| compound | space group | functional | result |
|---|---|---|---|
| Cd1 Na2 O4 Zn2 | C2/m, no. 12 | r2SCAN meta-GGA | electron mass (at 7° from the normal to the ab plane) 0.30 m_e; electron mass (at 7° from a) 0.36 m_e; electron mass (along b) 0.37 m_e |
| F2 Na1 Tl1 | P4/nmm, no. 129 | r2SCAN+rVV10 | electron mass (in the ab plane) 0.62 m_e; electron mass (along c) 0.65 m_e |
| C12H14CaN8 | P21/c | r2SCAN+rVV10 | electron mass (along b) 3.0 m_e; electron mass (at 15° from the normal to the bc plane) 5.8 m_e; electron mass (at 15° from c) 9.5 m_e |
| Cr2 Mg2 O7 | P-1, no. 2 | r2SCAN+U | electron mass (at 7° from b) 3.0 m_e; electron mass (at 7° from the normal to the bc plane) 5.2 m_e; electron mass (at 10° from c) 10 m_e |